DFT results

* K6Na6BiSb3 in Cm: DFT (PBEsol) (remark: doubtful: the gap is so narrow that the bands may be inverted) me* 0.07 m₀
* C12H16Cl4N2O6Pt in P-1, at p = 2 GPa: r²SCAN+D3(BJ) longest C–X distance (X = first-shell neighbor) 1.484 Å, volume strain εV -9.414 %